First-principles data

With r²SCAN, we obtain for an extra La atom in phosphosilicate glass with one P to eight Si (charge +3, mean over cells' lowest sites) (remark: this method missed its lab check; the glass is a bond-switching model) a dNN of La of 2.23 Å.
Calculations on a single La impurity atom in glassy SiO2 with 1 OH group to 6 Si (charge +2 e, most stable site in each amorphous cell, cell-averaged) with r²SCAN (remark: this method missed its lab check; the glass is a bond-switching model; charge or spin leaves the guest in some cells) yield a dNN of La of 2.42 Å.
With r²SCAN, we obtain for an extra La atom in organosilicate glass (SiCOH) with CH2 as a quarter of its bridges (charge +2, mean over cells' lowest sites) (remark: this method missed its lab check; the glass is a bond-switching model) a dNN of La of 2.52 Å.
With r²SCAN, we obtain for interstitial La in amorphous AlN (charge +1 e, most stable site in each amorphous cell, cell-averaged) (remark: this method missed its lab check; a learned potential made the glass) a dNN of La of 2.34 Å.